Computed values

Q: What does HSE06 (partly with r2SCAN force constants) + T-matrix and Boltzmann transport give for In at the C position in 4H-silicon carbide (4H polytype, C(h) site, q = -1, no phonon-carrier scattering, directionally averaged) (remark: the same calculation in r2SCAN missed its lab check on dopants that give free carriers; the defect's scattering is probably a little low; from a small supercell, whose images affect the defect strongly)?
A: The threshold defect concentration (lowering the lattice thermal conductivity at 300 K by 10%) is 1.2e+18 cm⁻³ and the threshold defect concentration (lowering the lattice thermal conductivity at 300 K by 50%) is 3e+19 cm⁻³.

Q: What does PBEsol (partly with r2SCAN force constants) + T-matrix and Boltzmann transport give for Br at the N position in aluminum nitride (AlN) (+2 charge state, excluding phonon scattering by free carriers, isotropic average) (remark: the same calculation in r2SCAN missed its lab check on dopants that give free carriers; the defect's scattering is probably a little low)?
A: The threshold defect concentration (lowering the lattice thermal conductivity at 300 K by 10%) is 2.7e+18 cm⁻³ and the threshold defect concentration (lowering the lattice thermal conductivity at 300 K by 50%) is 4.4e+19 cm⁻³.